Q: What does r2SCAN meta-GGA give for an O atom (bonded to 2 In and 2 Ga; 1.99 Å from the defect) at an O vacancy holding two H (charge +2; as one H on metal and a hydroxyl; the missing O was bonded to 3 Ga; nearest metals Ga at 1.6 Å, Ga at 2.1 Å, Ga at 2.7 Å, Ga at 2.9 Å and In at 3.4 Å) in non-crystalline InGaZnO₄ formed by cooling at 3 kelvin per picosecond (remark: such values missed their lab check; a learned potential made the glass; includes a lasting rearrangement of the glass)?
A: The C_Q(¹⁷O) is -2.01 MHz and the quadrupolar asymmetry parameter ηQ is 0.35.